| Crystal | Symmetry | Method | Result |
|---|---|---|---|
| C13H19AlCl2N2 | #15 | r²SCAN+rVV10 | hole effective mass along the c axis 7.9 mₑ |
| K3NaMgCl6 | #167 | r²SCAN+rVV10 | effective mass of holes in the a–b plane 6.8 mₑ; hole effective mass along the c axis 12 mₑ |
| RbHgScF6 | P312 | r²SCAN | effective mass of holes in the a–b plane 10 mₑ |
| SrMg2(AsO4)2 | #2 | r²SCAN | m*h (9° off [1−11]) 15 mₑ; m*h (12° off [1−1−1]) 18 mₑ; m*h (28° off [110]) 22 mₑ |
| CsRb2LaCl6 | #146 | r²SCAN+rVV10 | effective mass of holes in the a–b plane 25 mₑ; hole effective mass along the c axis 28 mₑ |
| Ag2MoO5 | #15 | r²SCAN | hole effective mass at 8° from the c axis 0.46 mₑ; hole effective mass along [010] 4.0 mₑ; hole mass 8° off the bc-plane normal 6.1 mₑ |
| Cd3(CO3)(SeO3)(OH)2 | #62 | r²SCAN+rVV10 | hole effective mass along [010] 7.9 mₑ; hole effective mass along the c axis 12 mₑ; hole effective mass along the a axis 14 mₑ |
| BaSr2PbBr8 | #47 | r²SCAN+rVV10 | hole effective mass along the a axis 0.95 mₑ; hole effective mass along the c axis 0.97 mₑ; hole effective mass along [010] 1.3 mₑ |
| Na2HgOBr2 | Cmcm | r²SCAN+rVV10 | hole effective mass along the a axis 4.7 mₑ; hole effective mass along the c axis 5.0 mₑ; hole effective mass along [010] 5.2 mₑ |
| LiAg2PS4 | #121 | r²SCAN | effective mass of holes in the a–b plane 0.92 mₑ |
| Cu2MnGeTe2S2 | #42 | r²SCAN | hole effective mass along the a axis 0.23 mₑ; hole effective mass along [010] 2.1 mₑ; hole effective mass along the c axis 2.5 mₑ |
| TlCr3O8 | #12 | r²SCAN+U | hole effective mass at 4° from the c axis 3.2 mₑ; hole effective mass along [010] 11 mₑ; hole mass 4° off the bc-plane normal 38 mₑ |
| Pb2Zr3S8 | #12 | r²SCAN+rVV10 | valence-band hole effective mass at an angle of 9° to the reciprocal axis c* 0.50 mₑ; hole effective mass at 9° from the a axis 0.56 mₑ; hole effective mass along [010] 1.3 mₑ |
| SmCrTeO6 | #163 | r²SCAN+U | effective mass of holes in the a–b plane 4.6 mₑ; hole effective mass along the c axis 7.3 mₑ |
| SiBrCl | #9 | r²SCAN+rVV10 | hole effective mass along the c axis 0.25 mₑ; hole effective mass perpendicular to the bc plane 2.8 mₑ |
| CuZn2GaS4 | #121 | r²SCAN | effective mass of holes in the a–b plane 1.2 mₑ; hole effective mass along the c axis 1.0 mₑ |
| Sc2O2Se | #164 | r²SCAN | effective mass of holes in the a–b plane 0.43 mₑ; hole effective mass along the c axis 4.0 mₑ |
| LaAcH6 | #166 | r²SCAN | effective mass of holes in the a–b plane 0.30 mₑ; hole effective mass along the c axis 0.31 mₑ |
| Sr2PuS4 | Pbam | r²SCAN+rVV10 | hole effective mass along [010] 1.7 mₑ; hole effective mass along the c axis 3.5 mₑ; hole effective mass along the a axis 4.4 mₑ |
| Cs2Pt(SeO3)2 | C2/m | r²SCAN | hole effective mass along [010] 3.2 mₑ |
| C13H17BrO5S | #4 | r²SCAN+rVV10 | hole effective mass along [010] 4.3 mₑ; hole mass 15° off the bc-plane normal 28 mₑ |
| CaAg2AlF8 | #10 | r²SCAN | m*h (4° off [101]) 9.2 mₑ; hole effective mass along [010] 9.6 mₑ |
| CrVF5 | #15 | r²SCAN+U | hole effective mass along the c axis 2.7 mₑ; hole effective mass along [010] 18 mₑ |
| C20H26CoF8N4O10 | #2 | r²SCAN+rVV10 | hole effective mass at 2° from the c axis 43 mₑ |
| PbTh(AsO4)2 | C2/m | r²SCAN | m*h (3° off [101]) 1.3 mₑ; effective hole mass mh parallel to [10−1] 3.4 mₑ; hole effective mass along [010] 5.4 mₑ |
| Er3O2F5 | #62 | r²SCAN | hole effective mass along the a axis 0.85 mₑ; hole effective mass along the c axis 20 mₑ |
| FrTiVF6 | #74 | r²SCAN+U | hole effective mass along the a axis 2.2 mₑ; hole effective mass along the c axis 15 mₑ; hole effective mass along [010] 29 mₑ |
| C7H14ClN10NdO6 | #2 | r²SCAN+rVV10 | effective hole mass mh parallel to [1−10] 9.7 mₑ |
| C4H11AuBIN2 | #2 | r²SCAN+rVV10 | hole effective mass along the a axis 0.19 mₑ; hole effective mass along the c axis 2.1 mₑ |
| defect antifluorite Li6CoO4 | - | r²SCAN+U | effective mass of holes in the a–b plane 5.2 mₑ; hole effective mass along the c axis 7.5 mₑ |
| C16H18N4Na2O12V2 | #2 | r²SCAN+rVV10 | effective hole mass along a direction 14 degrees from the crystallographic b axis 0.50 mₑ; hole effective mass at 24° from the a axis 9.3 mₑ |
| CdGaBr5 | C2/c | r²SCAN+rVV10 | hole effective mass at 15° from the c axis 2.4 mₑ; hole mass 15° off the bc-plane normal 5.0 mₑ; hole effective mass along [010] 5.7 mₑ |